Computed values

At the r²SCAN, from the Fermi surface level, orthorhombic Sc₃ZrN₄ in Cmmm shows a mean intraband plasma frequency of 5.06 eV.

At the r²SCAN+rVV10 level, tetragonal Tl₃InSe₄ in I-42m shows a ΔHf of -0.52 eV/atom.

According to r²SCAN+U, rhombohedral FeRh₁₅O₂₄ in R3 has a ΔHf of -1.02 eV/atom.

According to r2SCAN, the (10-11) surface plane of hexagonal CaB₂ (calcium diboride) in P6/mmm has a vacuum work function of 4.00 eV.

According to r2SCAN, hexagonal Be₃N in P6₃22 has a ΔHf of -0.07 eV/atom.

At the r2SCAN level, spinel CaY₂S₄ shows a compression modulus of 61 GPa.

At the HSE06 level, trigonal RbLi₂ErCl₆ in P312 (remark: 4f levels left out) shows a calculated band gap Eg of 6.89 eV.

At the PBEsol level, a monoclinic TiV₁₁Ga₃Si(20-1) slab in Cm shows a surface formation energy of 2.48 J m⁻².

According to r²SCAN, for the best-conducting or the mean polarisation, monoclinic W₆MoRe₂O₂₄F₃ in C2/m has an energy of the first plasmon for the polarisation of highest conductivity or averaged over polarisations of 2.02 eV.

According to Boltzmann equation in r²SCAN, monoclinic ScGa₂O₄ in C2/m (temperature: 300) has an average lattice thermal conductivity at 300 K from the Boltzmann transport equation with r2SCAN of 19.17 W/(m K), a lattice thermal conductivity along the least conductive direction at 300 K (r2SCAN) of 8.69 W/(m K), a maximum-to-minimum directional phonon thermal conductivity ratio at 300 K from the r²SCAN functional of 4, a mean relative phonon linewidth at 300 K (r2SCAN) of 1.0 % and a coherence fraction κC/(κP + κC) at 300 K from r2SCAN BTE calculations of 1.36 %.

At the r²SCANh level, monoclinic Na₂BiTi₂NbO₃F₁₂ in Cc shows a magnetic moment per atom of 0.00 Bohr magnetons per atom.

According to PBEsol, a C15 ZrV₂(111) slab has a surface formation energy of 2.31 J m⁻².

At the HSE06 level, triclinic KNa₅AlAs₃ in P-1 shows a calculated band gap Eg of 1.37 eV.

According to r²SCAN+rVV10, with independent particles, orthorhombic ordered Hg₀.₅Cd₀.₅As₂ in F222 has a film extinction coefficient at 365 nm of 2.60 and a film refractive index at 365 nm of 3.12.

At the HSE06+D3 level, trigonal MgGe₄S₂ in P-3m1 shows a calculated band gap Eg of 1.16 eV.

According to r2SCAN, a rhombohedral Ra₃PbO(01-12) slab in R-3 (remark: perhaps lowered by a distortion) has a surface formation energy of 0.13 J m⁻².

According to r2SCAN, a rhombohedral TiWC₂(10-14) slab in R-3m has a vacuum work function of 3.78 eV.

According to r2SCAN, Ba2Sn in Fm-3m has a D_calc of 4.37 g/cm³, a formation energy with respect to competing phases of 44 meV/atom and a cohesive energy per atom of 3.17 eV/atom.

According to r2SCAN, hexagonal Y₂BiGaO₅ in P-6m2 has a polarised reflectance contrast ΔR at 633 nm of 2 points, a mean imaginary relative permittivity ε″ due to interband transitions in the 800–2500 nm range of 0.0, a ⟨σ_abs⟩/V over the 700–1350 nm band for a small sphere in H₂O of 23.1 μm² per μm³ and a ⟨σ_abs⟩/V over the 400–700 nm band for a small sphere in H₂O of 23.8 μm² per μm³.

According to Boltzmann equation in r²SCAN+rVV10, tetragonal Rb₂MgSnTe₄ in I-42m (temperature: 300) has an average lattice thermal conductivity at 300 K from the Boltzmann transport equation with r2SCAN of 1.21 W/(m K), a 300 K lattice thermal conductivity (LTC) in the lowest-κ direction from r2SCAN Boltzmann transport calculations of 0.91 W/(m K), a κL,max/κL,min at 300 K (r2SCAN, BTE) of 1.98, an average frequency-normalised phonon broadening at 300 K from r2SCAN including dispersion interactions of 1.8 % and a wave-like tunneling fraction of the lattice thermal conductivity at 300 K from r2SCAN with van der Waals corrections of 5.00 %.

At the HSE06 level, trigonal RbNa₂CoV₂O₈ in P-3m1 shows a calculated direct band gap of 4.04 eV and a calculated Eg^SOC of 3.93 eV.

At the PBEsol level, trigonal Cs₂Ag₃ in P-3m1 shows a magnetic moment per atom of 0.00 Bohr magnetons per atom.

At the derived from AMSET without the carriers' screening of phonons (r²SCAN's bands fitted to HSE06's, with spin-orbit coupling), and from the phonons' Boltzmann equation (r²SCAN+U) level, cubic Tl₂Ni₂O₇ in Fd-3m (temperature: 300) shows a dimensionless figure of merit at 900 K, optimised over electron concentration, with the phonon thermal conductivity scaled from 300 K of 0.71.

At the Boltzmann equation in r²SCAN, with Rb's mass set to 204.4 level, Rb5AlO4 in P21/c (temperature: 300, mass of: Rb, mass: 204.4) shows a directionally averaged κL at 300 K from the r2SCAN phonon BTE with one element's mass altered of 0.44 W/(m K), a lattice thermal conductivity along the most conductive direction at 300 K (BTE, r2SCAN, atomic mass of one element changed) of 0.46 W/(m K), a lattice thermal conductivity along the least conductive direction at 300 K (BTE, r2SCAN, one element's atomic mass modified) of 0.41 W/(m K), a lattice thermal conductivity anisotropy κ_max/κ_min at 300 K with one element's mass changed (BTE, r2SCAN) of 1.10, a r2SCAN BTE isotope-pure κph at T = 300 K, averaged over directions, with one element assigned a different mass of 0.44 W/(m K) and an average frequency-normalised phonon broadening at 300 K from Boltzmann transport in r2SCAN with a modified mass for one element of 4.58 %.